First-principles data

In2O3 with an amorphous structure, O atom (bonded to 4 In; 3.03 Å from the defect) at an O vacancy (charge +2; the missing O was bonded to 3 In; nearest metals In at 2.4 Å, In at 2.6 Å, In at 2.8 Å, In at 3.8 Å and In at 3.9 Å) by HSE06 on r²SCAN geometries (remark: such values missed their lab check; a learned potential made the glass) → electric quadrupole coupling constant C_Q of the O-17 nucleus -4.17 MHz
orthorhombic NiSi (No. 62), stoichiometric crystal by r²SCAN + transition-state theory with r²SCAN vibrations (remark: this method missed its lab check on diffusion in compounds; a lower path may exist) → diffusion activation energy Q of Ni along [010] for net transport, not tracer diffusion, at 300 °C 3.35 eV, log₁₀(Db / cm² s⁻¹) for net Ni transport at 100 °C (non-tracer) -44.9, log₁₀(Db / cm² s⁻¹) for net Ni transport at 300 °C (non-tracer) -29.1, log₁₀(Db / cm² s⁻¹) for net Ni transport at 400 °C (non-tracer) -24.7, D0,b(Ni), net-transport diffusion coefficient, not tracer 2 cm²/s, ΔV* for Ni diffusion ∥ b (net transport, not tracer) 0.77 atomic volumes
gaseous Fe(CO)3(OH2), name: aquatricarbonyliron by B2GP-PLYP-D3(BJ)//ωB97X-D3(BJ) (remark: not checked against measurements; spin-contaminated; a ground state's spin is unsure) → adiabatic ionization energy (AIE) 6.27 eV
the reaction Rh(CH2CHCH2)2* + H* → Rh(CH2CHCH2)* + CH3CHCH2* on Al/Rh-terminated RhAl(110) by RPBE//rev-vdW-DF2 (remark: this method puts whole depositions too far uphill) → surface reaction energy ΔE, each adsorbate in its own cell -0.38 eV
HCN on (110)-oriented tetragonal MoSi2 with a mixed Mo/Si terminating layer by detailed balance with unit sticking on r²SCAN+rVV10//rev-vdW-DF2 (remark: the same calculation in rev-vdW-DF2 missed its lab check on binding energies) → log10(kd/s⁻¹) for desorption at 200 °C -7.3, log10(kd/s⁻¹) for desorption at 300 °C -3.0, log10(kd/s⁻¹) for desorption at 400 °C 0.0
dangling bond on an As atom back-bonded to one As, one Ga and one In, near the interface between Al2O3 and In0.5Ga0.5As(001) terminated by As, 1.3 Å into the In0.5Ga0.5As from interface 1, the upper As-terminated (001) face of In0.5Ga0.5As against Al2O3, total charge 0, reaction: As-H → bare As + H in a nearby bond by HISS + transition-state theory with a kT/h prefactor (remark: one path at one site in one model; the bonds that change differ from those named; a higher saddle may be missing; not checked against measurements) → log10 kf (kf in s⁻¹, ZPE-corrected) at 125 °C -3.6, log10 kf (kf in s⁻¹, ZPE-corrected) at 400 °C 3.4, log10(k_rev/s⁻¹) with zero-point energy correction at 125 °C 3.1, log10(k_rev/s⁻¹) with zero-point energy correction at 400 °C 7.3
amorphous-phase Ga2O3, one He atom, at one cell's bottleneck, in a ring of 4 Ga and 4 O atoms, centred 1.83 Å from the nearest atom of the undisturbed glass, closest contact He to O 2.00 Å by r²SCAN on r²SCAN+rVV10 geometries (remark: not checked against measurements; a learned potential made the glass) → permeation barrier (highest point on the lowest-barrier path through the glass, relative to the free gas) 1.42 eV, migration energy Em (deepest site to the peak of the lowest-barrier path across the glass) 1.13 eV
wurtzite AlN with Zn on 16.7% of the cation sites and Si on 16.7% of the cation sites, stress-free, one quasi-random Al32Zn8Si8N48 cell, single domain by r²SCAN+rVV10 → clamped-ion contribution to the piezoelectric constant e33 -0.56 C/m2, ionic contribution to the piezoelectric coefficient e33 1.75 C/m2, elastic constant C33 without internal-strain relaxation 492 GPa